Calculated properties

With DFT-HSE06, we obtain for WN in P63mc (remark: doubtful: it includes the strain energy of another functional's geometry) a total energy with respect to the Cm structure of 399.3 meV per atom.